DFT results

We ran r2SCAN on BiRh(SeO3)3 (P212121) and found that its electron density of states mass is 1.8 m_e, its effective density of conduction states at 300 K is 6e+19 per cm³, its distance to the next conduction band is 0.09 eV, its hole mass is 17 m_e, its hole density of states mass is 13 m_e and its effective density of valence states at 300 K is 1.2e+21 per cm³.
When BaCaNb4O12 (P4/mmm) is calculated with r2SCAN, the electron density of states mass is 1.6 m_e, the effective density of conduction states at 300 K is 5.2e+19 per cm³, the distance to the next conduction band is 0.00 eV, the hole mass is 2.2 m_e, the hole density of states mass is 8.4 m_e and the effective density of valence states at 300 K is 6.2e+20 per cm³.